Simulation summary

We ran r2SCAN on MnMgSi (space group P4/nmm) ([001] axis strained by +2.4%, remaining dimensions unchanged) and found that its magnetic moment is 0.8 Bohr magnetons per atom.
We ran LDA on Ga2Co5Mn (space group I4/mmm) and found that its magnetic moment is 1.1 Bohr magnetons per atom.
We ran rVV10 on CmPd3 (space group Pm-3m) (uniaxial [110] strain of +3%) and found that its magnetic moment is 0.0 Bohr magnetons per atom.
When Mn2BaF6 (space group P-31m) (magnetic configuration: parallel) is calculated with mBEEF, the magnetic moment is 1.1 Bohr magnetons per atom.
When URe2 (space group Fd-3m) is calculated with PBEsol, the magnetic moment is 0.2 Bohr magnetons per atom.
We ran HSE06 on ZrCr4Se8 (space group P-3m1) (+2.25% isotropic strain within the (0001) plane) and found that its magnetic moment is 0.9 Bohr magnetons per atom.
We ran optB86b-vdW on Co7Ti2 (space group Fmmm) and found that its magnetic moment is 0.8 Bohr magnetons per atom.
When Fe2YGe2 (space group I4/mmm) (keeping the YPt2Ge2 lattice) is calculated with MGGAC, the magnetic moment is 1.1 Bohr magnetons per atom.
We ran PBEsol on Ni5Ge (space group Cmme) (FM spin arrangement) and found that its magnetic moment is 0.1 Bohr magnetons per atom.
When MoV2O6 (space group P-31m) (keeping the Ta2MoO6 lattice) is calculated with vdW-DF2, the magnetic moment is 0.4 Bohr magnetons per atom.
When Mn2Mg2S3Se (space group R3m) (keeping the Mg2Cd2S3Se lattice) is calculated with rSCAN, the magnetic moment is 1.2 Bohr magnetons per atom.
When Ni5Pd2Co5 (space group C2/m) (-3% equibiaxial strain in (010), other strain components zero) is calculated with PBEsol, the magnetic moment is 1.0 Bohr magnetons per atom.